Computed values

compound & space group & case & method & remark & result \\
\hline
pair of neutral O and Ar atoms in vacuum & - & most stable electronic state found, E = 0 for the dissociated atoms & scalar-relativistic LDA & not checked against measurements & pair potential V(r) at r = 1.4 Å 1.438 eV; pair potential V(r) at r = 1.5 Å 0.693 eV; pair potential V(r) at r = 1.6 Å 0.400 eV; pair potential V(r) at r = 1.8 Å 0.484 eV; pair potential V(r) at r = 2 Å 0.252 eV; pair potential V(r) at r = 2.2 Å -0.053 eV \\
Al0.5Ga0.5N coherently strained to GaN(0001) & - & interface 1, Ga-face GaN(0001)/Al0.5Ga0.5N & HISS & the alloy is an ordered stand-in; not checked against measurements & conduction band offset (CBM of Al0.5Ga0.5N less that of GaN) 0.61 eV \\
monoclinic HfO2 & P21/c & interstitial H next to interstitial H, net spin 0 μB at charge 0 and 1 μB at charge -1 & HSE & one charge is never the lowest (negative U); one vibration describes it poorly; from an extrapolated curve; such barriers missed their lab check, and real ones can be far lower & classical electron capture barrier at charge 0 from the configuration coordinate diagram 0.54 eV; ΔEb for e⁻ capture (Marcus), initial charge state 0 0.26 eV \\
aqueous cleavage of the Si-Si bond of Si(OSiH3)(SiH3)(OH)-SiH3 (a cluster model of silicon with oxygen) by OH⁻ & - & 3 extra explicit H2O, [etchant] = 1 M, associative pathway & PBE0-D3(BJ)/SMD//B3LYP-D4 & this method missed its lab check & ΔG of the reactant complex vs. separated reactants (25 °C) -20.1 kJ/mol; activation free energy ΔG‡ from the isolated reactants to TS1 at 25 °C (H transfer with formation of the Si-O bond) 33.5 kJ/mol; free energy of intermediate 1 (adduct) at 25 °C with respect to the separated reactants 8.7 kJ/mol; Gibbs free energy ΔG at 25 °C of the second transition state, in which the Si–Si bond breaks, referenced to infinitely separated reactants 10.2 kJ/mol; ΔG(separated reactants → Int2) at 25 °C, with the bond cleaved and a new substituent on the central atom -16.2 kJ/mol; ΔG‡ for H transfer via TS3 measured from the separated reactants at 25 °C -14.4 kJ/mol \\
Cl_O substitution in the TaN(001)/amorphous Al2O3/TaN(001) sandwich containing 4.8 extra O per nm² & - & 2.0 Å from the outermost atomic plane of the electrode at interface 1, coordinated by 2 Al and 1 Ta, 8.0×10¹³ cm⁻² & GGA-PBEsol & one site in one model; only its sign was checked against measurements & ΔΦB,n (> 0 when the effective work function increases) -0.14 eV \\
tungsten at the (10-11)[1-210] symmetric tilt grain boundary in hcp ruthenium & - & one solute per 0.66 nm² of boundary area & RPBE & only its sign in r2SCAN was checked against measurements & change in ideal work of separation per segregant atom, Rice-Wang thermodynamic model, segregant at its most favourable site on either fracture surface (negative if embrittling) -0.09 eV \\
InAs & No. 216 & slip by 1/2[1-10] on the (111) plane, shuffle-set slip, in-plane biaxial strain of +2% (positive = tensile) & HSE06 on r2SCAN geometries & not checked against measurements; the cell has little or no gap & unstable stacking fault energy γ_usf with in-plane relaxation also allowed 861 mJ/m² \\
gaseous WPhF5⁻ & - & doublet, anion of: pentafluoro(phenyl)tungsten & ωB97X-D3(BJ) & - & minimum F atomic spin population (Hirshfeld) 0.00; max. Hirshfeld spin on any one F atom 0.07 \\
aqueous [Si(C6H6O7)(OH)3]⁻ & - & trigonal bipyramidal, singlet, ligand bound by 1 alcohol O and 1 carboxyl O, protonated at carboxyl O ×2; ligand, in any protonation state: citrate & B3LYP-D4/C-PCM with no outer waters & - & highest ν_harm 3825 cm⁻¹ \\
4H-SiC & - & P(Si)–C(Si) center, 4H polytype, charge +1, C1 symmetry, local vibrational mode: the 2nd highest of 7, mostly of atoms other than the defect's C and P, in a phonon gap & RPBE at r2SCAN's lattice & its lab check passed, but had no case like this & ν_harm 712 cm⁻¹ \\
4H-Ag & - & r²SCAN geometry & r2SCAN+SOC + Boltzmann transport with a constant mean free path & not checked against measurements & orbital contribution to the transverse MR ratio (3-axis avg., B·λ = 100 T·nm) 1.2 %; orbital contribution to the transverse MR ratio (3-axis avg., B·λ = 1000 T·nm) 21 %; orbital contribution to the longitudinal magnetoresistance at Bλ = 100 T nm, averaged over x, y and z 0.053 %; orbital contribution to the longitudinal magnetoresistance at Bλ = 1000 T nm, averaged over x, y and z 1.2 % \\
gas-phase CO⁺ formation via e⁻ + CoCl(CO) → CoCl + CO⁺ + 2e⁻ & - & - & PBE0-D3(BJ)//ωB97X-D3(BJ) & not checked against measurements & thermochemical threshold at 0 K 15.93 eV \\
Si3Ge (P-4m2) at a substitutional Al doping level of 1.5×10²¹/cm³ (12.5% of Ge positions) & - & ordered-alloy model without spin-orbit coupling, periodic arrangement of neutral dopant atoms, undoped bulk r2SCAN cell dimensions & TASK on r2SCAN geometries & not checked against measurements & hole Fermi energy Ev − EF of the undoped host at equal hole density in the rigid-band approximation 0.479 eV; N(EF) of the undoped host with rigid bands at the same hole concentration 5.3e+21 per eV per cm³ \\
gas-phase reaction cyclo[C(CH3)(SiH3)CHCHCHCH] → cyclo[CH(CH3)CHCHCHCH] + SiH2 & - & - & ωB97M-V & - & abs(ν_imag) at the TS 1139 cm⁻¹; length of the breaking Si-H bond in the transition state 1.512 angstrom; length of the breaking Si-C bond in the transition state 2.382 angstrom; d(C–H) at the transition state for the incipient bond 1.532 angstrom \\
InGaZnO4 (amorphous) & - & O atom (of a hydroxyl; neighbours Zn at 2.00 Å (which has 4 O), In at 2.17 Å (3 O); H at 0.976 Å; 0.98 Å from the defect) at interstitial H (charge -1; as a hydroxyl; nearest metals In at 2.6 Å, Zn at 2.6 Å, Ga at 2.7 Å, Ga at 2.8 Å and In at 3.0 Å) & r2SCAN ΔSCF & a learned potential made the glass; metals trap two of the electrons, and in HSE06 such forms are almost never as stable as charge +1; includes a lasting rearrangement of the glass; without the cell's charged background, about 0.2 eV higher per unit of positive charge & ΔBE(O 1s) relative to the O mean in the defect-free film 0.29 eV \\
Pca2₁ ZrO2 with 6.25% Fe on cation sites, compensated by vacancies on 1.56% of O sites & - & cell and ions relaxed to zero stress, single Zr30Fe2O63 SQS cell, single-domain state, 1 along the long axis, 3 along P measured from the fluorite phase & DFT-LDA & not checked against measurements & elastic stiffness C11 367 GPa; elastic stiffness C22 382 GPa; elastic stiffness C33 380 GPa; elastic stiffness C23 136 GPa; elastic stiffness C13 124 GPa; elastic stiffness C12 158 GPa \\